Calculated properties

r2SCAN meta-GGA run on cubic Cu₃N, +3% uniaxial strain along [111] finished: E(ε) − E(0) = 2.139 meV atom⁻¹, uniaxial stress (tension positive) = 1.731 GPa
r²SCAN+D4 run on ordered AlAs₀.₄P₀.₆ [R3m, No. 160], -0.75% biaxial strain in the (0001) plane finished: E(ε) − E(0) = 1.451 meV atom⁻¹, average in-plane normal stress (+ tensile, − compressive) = -1.472 GPa